Computed values

Cs$_3$Ag$_3$Bi$_2$ (R$\bar{3}$m) by r2SCAN+rVV10 (remark: with most of the surface rearranged) -> Wulff shape elongation 1, flatness of the minimum-surface-energy crystal shape 1.47, percentage of total facet area from the dominant form in the equilibrium morphology 36 %, mean surface energy of the equilibrium morphology 0.36 J/m^2, ΔE$_f$ (5 nm particle) -0.220 eV atom⁻¹, sphericity of the equilibrium crystal shape 0.89
Al2Sn2O7 (C2/c) by DD-r2SCANH with spin-orbit coupling -> calculated bandgap 5.62 eV
LaPdO3 (Pnma, orthorhombic), neutral vacancy on the oxygen sublattice, O-rich conditions by r2SCAN meta-GGA -> formation enthalpy 1.51 eV
Ba$_2$(C$_3$O$_3$N$_3$)(OCN) (P$\bar{1}$) by HSE06 hybrid DFT -> magnetization M 0.00 μB/atom
Ta$_{44}$MnB$_{90}$ (C2/m) by DFT (PBEsol) (remark: the magnetic order is undecided) -> magnetization M 0.02 μB/atom
Y$_6$Al$_2$SiS$_{14}$ (P3) by an estimate of Ce³⁺'s light (r2SCAN+U ΔSCF and a learned potential's force constants) -> predicted Stokes shift ΔS of the Ce³⁺ activator 0.26 eV, estimated PL linewidth of each Ce(III) doublet component at T = 300 K 199 meV
Ba$_4$CaMnSi$_8$B$_4$O$_{28}$ (Fmm2) by PBE0 -> ΔE$_f$ -2.96 eV atom⁻¹
Ti$_2$NiAl (I4/mmm), interstitial O atom by r2SCAN meta-GGA -> interstitial oxygen binding energy 6.02 eV, change in cell volume induced by one extra oxygen atom 2.4 Å^3, O-induced change in net cell magnetic moment (one atom added) 0.13 μ_B